Simulation summary

wurtzite ZnO (P63mc), N on O's site next to Na on Zn's site, charge -1, spin 1/2, about C3v symmetry; hybrid DFT (HSE06); total spin-up minus spin-down population of the N atoms: 0.85 electrons; total spin-up minus spin-down population of the Na atoms: 0.04 electrons; total spin-up minus spin-down population of the O atoms: 0.08 electrons; total spin-up minus spin-down population of the Zn atoms: 0.04 electrons